DFT results

HfGeO4 in I41/a, interstitial H
functional: r2SCAN
single-atom hydrogen binding energy in the host: -2.82 eV
change in cell volume induced by one extra hydrogen atom: 8.0 Å3
change in total magnetization of the cell upon insertion of one H atom: 1 μB

Li$_{2}$In$_{3}$Zr$_{10}$N$_{15}$ in C2, H interstitial (H$_{i}$)
functional: r2SCAN
single-atom hydrogen binding energy in the host: -0.98 eV
change in cell volume induced by one extra hydrogen atom: 3.8 Å3
change in total magnetization of the cell upon insertion of one H atom: 0.00 μB

LiPN2 in I-42d, interstitial H
functional: r2SCAN
remark: in a cell of 24 atoms
single-atom hydrogen binding energy in the host: -3.18 eV
change in cell volume induced by one extra hydrogen atom: 3.5 Å3

BaSr3Ni4 in P3m1, interstitial H
functional: r2SCAN
single-atom hydrogen binding energy in the host: 0.50 eV
change in cell volume induced by one extra hydrogen atom: -15.7 Å3
change in total magnetization of the cell upon insertion of one H atom: 0.63 μB

Au$_{3}$GaAl$_{8}$ in I4/mmm, H interstitial (H$_{i}$)
functional: r2SCAN
single-atom hydrogen binding energy in the host: -1.09 eV
change in cell volume induced by one extra hydrogen atom: 6.9 Å3
change in total magnetization of the cell upon insertion of one H atom: 0.00 μB

Ni$_{16}$GaSi$_{31}$ in R3m, H interstitial (H$_{i}$)
functional: r2SCAN
single-atom hydrogen binding energy in the host: -0.85 eV
change in cell volume induced by one extra hydrogen atom: 4.8 Å3
change in total magnetization of the cell upon insertion of one H atom: 0.00 μB

YBiTe in P4/nmm, H interstitial (H$_{i}$)
functional: r2SCAN
remark: sensitive to the k-mesh
single-atom hydrogen binding energy in the host: -0.74 eV

B1 YN, H interstitial (H$_{i}$)
functional: r2SCAN
remark: may include the filling of a band
single-atom hydrogen binding energy in the host: -0.67 eV

HfRuIrIn in P4$_{2}$/mmc, H interstitial (H$_{i}$)
functional: r2SCAN
single-atom hydrogen binding energy in the host: -0.32 eV
change in cell volume induced by one extra hydrogen atom: 3.0 Å3
change in total magnetization of the cell upon insertion of one H atom: 0.00 μB

BeWN$_{2}$ in R3m, H interstitial (H$_{i}$)
functional: r2SCAN
remark: may include the filling of a band
single-atom hydrogen binding energy in the host: -2.78 eV

ZnPo in F-43m, interstitial H
functional: r2SCAN+rVV10
single-atom hydrogen binding energy in the host: -1.78 eV
change in cell volume induced by one extra hydrogen atom: 17.9 Å3
change in total magnetization of the cell upon insertion of one H atom: 0.00 μB

tetragonal WSi2 in I4/mmm, interstitial H
functional: r2SCAN
single-atom hydrogen binding energy in the host: -1.63 eV
change in cell volume induced by one extra hydrogen atom: 3.6 Å3
change in total magnetization of the cell upon insertion of one H atom: 0.00 μB

delta′-Ti$_{2}$N, H interstitial (H$_{i}$)
functional: r2SCAN
single-atom hydrogen binding energy in the host: 0.57 eV
change in cell volume induced by one extra hydrogen atom: 0.0 Å3
change in total magnetization of the cell upon insertion of one H atom: 0.00 μB

CoRh2 in P-62m, interstitial H
functional: r2SCAN
remark: in a cell of 18 atoms
single-atom hydrogen binding energy in the host: -0.08 eV
change in cell volume induced by one extra hydrogen atom: 2.0 Å3

LaCeAl2O6 in R32, interstitial H
functional: r2SCAN+U
remark: may include the filling of a band
single-atom hydrogen binding energy in the host: -3.42 eV

Ni$_{9}$ZnGa$_{8}$ in P-31m, H interstitial (H$_{i}$)
functional: r2SCAN
single-atom hydrogen binding energy in the host: -0.89 eV
change in cell volume induced by one extra hydrogen atom: 3.9 Å3
change in total magnetization of the cell upon insertion of one H atom: 0.00 μB